First-principles data

* Si_In with added H near the a-Al2O3/a-In3GaZn2O8 interface, 2.3 Å from interface 1 on the amorphous In3GaZn2O8 side: r²SCAN (remark: one site in one model; shallow levels aren't counted; includes a wider rearrangement of the stack) stable charge state across the a-In3GaZn2O8 band gap 2 e
* Cr-doped polar orthorhombic ZrO2 (Pca2₁) with Cr on 6.25% of cation sites and charge-compensating vacancies on 1.56% of O sites, unstressed, a single quasi-random Zr30Cr2O63 supercell, uniform P reversal in which polar and spacer layers trade places: PBEsol (remark: not checked against measurements) energy barrier to polarisation reversal, ΔEb 34.8 meV per formula unit, energy of the switched state relative to the initial state, with the dopant sites unchanged 16.0 meV per formula unit, half of the polarisation reversal 2P_s along the c-axis 46.8 μC/cm2
* oxygen vacancy (V_O) in amorphous indium gallium zinc oxide with In:Ga:Zn = 1:4:1, Δμ = 0 relative to ½O2, EF = CBM, sample 1 with 174 atoms: r²SCAN (remark: a learned potential made the glass; not checked against measurements; corrected for the glass's own relaxation) site-minimum formation energy, charge 0 3.07 eV
* the reaction CH2CCCHCHCH* + O* → CH2CCCHCHC* + OH* on Rh(211): rev-vdW-DF2 (remark: this method missed its lab check) Ea relative to separately adsorbed reactants 1.19 eV
* amorphous In-Ga-Zn oxide (In:Ga:Zn = 1:1:4), O atom (bonded to 1 In, 1 Ga and 1 Zn; 3.54 Å from the defect) at an O vacancy holding one H (charge -1; as H on metal; the missing O was bonded to 1 Ga and 2 Zn; nearest metals Ga at 1.9 Å, Zn at 2.0 Å, Zn at 2.5 Å, Zn at 3.5 Å and Zn at 3.6 Å): HSE06 on r2SCAN geometries (remark: such values missed their lab check; a learned potential made the glass; metals trap two of the electrons, and in HSE06 such forms are almost never as stable as charge +1; includes a lasting rearrangement of the glass) ¹⁷O C_Q 5.54 MHz
* short-circuited Pd/PbTiO3/Pd heterostructure (tetragonal P4mm film, all layers (001)-oriented), 16 cation planes thick, ending in TiO2 below and PbO above, fcc Pd strained to fit the film, abrupt single-domain model, polarized away from the top interface: PBEsol on r2SCAN+rVV10 geometries (remark: not checked against measurements; carriers spilled into the film in r2SCAN+rVV10, so barriers and fields reflect a pinned band edge, not the interface) electric field across the film thickness (negative when opposing the polarisation) -4.4 MV/cm
* reaction Ni(CO)4(g) + Al(CH3)3(g) → NiAl(s) + 3/2 C2H6(g) + 4 CO(g): rev-vdW-DF2 (remark: this method missed its lab check, putting depositions too far uphill) reaction energy (electronic) 0.59 eV, ΔrG at 200 °C, pi = 1 bar for every gas -1.39 eV, ΔrG at 300 °C, pi = 1 bar for every gas -1.79 eV, ΔrG at 400 °C, pi = 1 bar for every gas -2.18 eV
* amorphous In-Ga-Zn oxide (In:Ga:Zn = 4:2:3), In atom (bonded to 5 O; 3.21 Å from the defect) at an O vacancy holding one H (charge +1; as H on metal; the missing O was bonded to 1 In, 1 Ga and 1 Zn; nearest metals Ga at 2.0 Å, Zn at 2.0 Å, In at 2.2 Å, In at 3.2 Å and In at 3.3 Å): r²SCAN (remark: such values missed their lab check, which had only other elements; a learned potential made the glass; includes a lasting rearrangement of the glass) C_Q(¹¹⁵In) -152 MHz, η (EFG) 0.87
* Mo substituting for Si at the coincidence interface of tetragonal MoSi2(110) with Ti(0001), antisite density one per 0.71 nm², 4:9 coincidence cell, 0.1° rotation, Ti strained by 2.8% and 2.5%: RPBE (remark: not checked against measurements; an idealized interface, with no sites tried inside the Ti; a lower, rearranged form isn't counted) solute binding energy at the most stable site relative to a substitutional site in bulk MoSi2, negative if bound -2.13 eV
* F-43m GaAs host with silicon incorporated at 1.56% of the gallium lattice positions (3.4×10²⁰ cm⁻³), periodically repeated neutral dopants, lattice constants fixed at the undoped r2SCAN values, no SOC: TASK on r2SCAN geometries (remark: not checked against measurements) number of free electrons donated by each dopant atom 1
* Mo(CO)6 on mono-Cl-terminated Ge(100)-(2×1), both dimer atoms carrying one Cl each, molecular adsorbate, areal density 0.78 nm⁻²: HSE06-D3//r2SCAN+rVV10 (remark: not checked against measurements) electronic adsorption energy ΔE_ads, exothermic negative -0.50 eV
* an isolated pair of neutral Ar and Bi atoms, lowest electronic state found, relative to the separate atoms: scalar-relativistic ωB97M-V (remark: not checked against measurements) interaction energy at a separation of 0.3 Å 8654.3 eV, interaction energy at a separation of 0.35 Å 5849.1 eV, interaction energy at a separation of 0.4 Å 4064.6 eV, interaction energy at a separation of 0.45 Å 2896.9 eV, interaction energy at a separation of 0.5 Å 2123.7 eV, interaction energy at a separation of 0.6 Å 1221.7 eV
* gas-phase dissociation SiH2(NEt2)⁻ → SiH(NEt2) + H⁻: ωB97M-V//ωB97X-D3(BJ) (remark: not checked against measurements) E_diss at 0 K 2.45 eV
* a single Mo adatom on W(100): r2SCAN+rVV10 (remark: the slab's magnetism may be an artefact) shortest adatom–W bond length at the global-minimum site 2.54 Å, height above the topmost atom of the clean surface at the most stable adsorption site 1.43 Å, Bader charge in the most favourable adsorption site -0.31 e, magnitude of the Hirshfeld atomic spin population N↑ − N↓ of the adatom at the minimum-energy site 0.01 μB
* Ru(0001)-p(2×2)-O (θ = 1/4, hcp sites), surface Ru atom (bonded to 9 Ru, and to Cl of the adsorbate; 1.2 Å below the adsorbate-free surface's top heavy atom) beside intact adsorbed SiH3Cl, surface coverage 0.99 nm⁻²: PBEsol ΔSCF on r2SCAN+rVV10 geometries (remark: its lab check passed, but had no case like this; at best metastable, as a reacted form is lower) ruthenium 3d5/2 electron binding energy below the Fermi level after calibration against a single experimental peak 279.66 eV, ΔEB(Ru 3d5/2) relative to the substrate line -0.34 eV
* HfBr4 on O-terminated TiN(111), with a full O layer occupying the next N layer's sites, molecular adsorbate, areal density 1.08 nm⁻²: r2SCAN+rVV10 (remark: an idealized termination) net Bader charge of the adsorbate 0.04 e, change in work function on adsorption (ΔΦ) 0.02 eV
* amorphous multicomponent oxide with In, Ga and Zn cations in a mole ratio of 3:1:1, O atom (neighbours Ga at 1.87 Å (which has 3 O), In at 2.07 Å (4 O), In at 2.17 Å (5 O); 2.15 Å from the defect) at an O vacancy (charge +1; the missing O was bonded to 2 In and 1 Ga; nearest metals Ga at 1.9 Å, In at 2.2 Å, In at 2.6 Å, In at 3.5 Å and In at 3.7 Å): HSE06 on r2SCAN geometries (remark: not checked against measurements; a learned potential made the glass; it may ionize in a larger cell; this form is never the stable one in HSE06) ¹⁷O isotropic hyperfine coupling constant -125 MHz, ¹⁷O hyperfine principal value (smallest in magnitude) -119 MHz, ¹⁷O hyperfine principal value (intermediate in magnitude) -119 MHz, largest-magnitude ¹⁷O A-tensor principal component -137 MHz
* HfF4 (100), ligand transfer F* + BCl3 → Cl* + BFCl2, which hands Cl to a top Hf atom (originally bonded to 6 F), 1.52 nm² surface cell: ωB97M-V//r2SCAN+rVV10 (remark: not checked against measurements) initial-state adsorption energy E_ads (negative values indicate binding) -0.61 eV, reaction energy ΔE = E(separated products) − E(separated reactants) -0.39 eV, reaction energy before product desorption, relative to the separated reactants -0.66 eV, energy to desorb the gaseous product 0.26 eV
* α-quartz silicon dioxide (P3221, no. 154), fluorine atom occupying an oxygen lattice site complexed with a fluorine atom occupying an oxygen lattice site (FO–FO), charge -1, spin 1/2, about C1 symmetry, nucleus: Si with 4 O at 1.58 to 1.63 Å, 3.14 Å from the atom with the most spin: DD-PBE0 on HSE06 geometries (remark: this charge is never the stable one) net unpaired spin inside the atomic Voronoi polyhedron 0.008 electrons
* amorphous In2O3, In atom (bonded to 6 O; to 5 O without the defect; 3.10 Å from the defect) at an O vacancy (charge 0; the missing O was bonded to 4 In; nearest metals In at 1.8 Å, In at 2.2 Å, In at 2.9 Å, In at 3.0 Å and In at 3.1 Å): r²SCAN (remark: such values missed their lab check, which had only other elements; a learned potential made the glass; it may ionize in a larger cell; includes a lasting rearrangement of the glass) C_Q(¹¹⁵In) 194 MHz, η (EFG) 0.78
* polar dissociation of an isolated MoHCl4 molecule to MoCl4⁺ and H⁻ by electron impact: r2SCAN-D4//ωB97X-D3(BJ) (remark: not checked against measurements) 0 K thermochemical threshold energy 9.30 eV
* aqueous conversion of [Co(NH3)2(H2O)4]²⁺ (octahedral, quartet) to [Co(NH3)2(H2O)2]²⁺ (tetrahedral, quartet), H₂O(l) used to balance the equation: PBE0-D3(BJ)/SMD//B3LYP-D4 with no outer waters (remark: not checked against measurements) standard Gibbs energy change (ΔG°, 25 °C) 11.5 kJ mol⁻¹
* loss of one H atom from adsorbed HCHO to the Hf/N-terminated HfN(100) surface, leaving HCO* and H*: harmonic transition-state theory on RPBE//rev-vdW-DF2 (remark: the program warned about an electronic state) log₁₀ of the forward rate constant kf (s⁻¹) at 200 °C 2.2, log₁₀ of the forward rate constant kf (s⁻¹) at 300 °C 4.1, log₁₀ of the forward rate constant kf (s⁻¹) at 400 °C 5.5, log10 of the reverse rate constant in s⁻¹ at 300 °C, per site at unit coverages 7.7, reactive sticking coefficient at 300 °C (log10) 0.0
* tetragonal (P42/nmc) ZrO2 with Mg on 3.12% of the cation sites and Ta on 6.25% of the cation sites, stress-free, one quasi-random Zr29Ta2MgO64 cell: r2SCAN+rVV10 effective coordination number of Ta 4.7, mean bond length around Ta 1.955 Å, effective coordination number of Zr 6.7, mean bond length around Zr 2.153 Å, effective coordination number of Mg 5.4, mean bond length around Mg 2.114 Å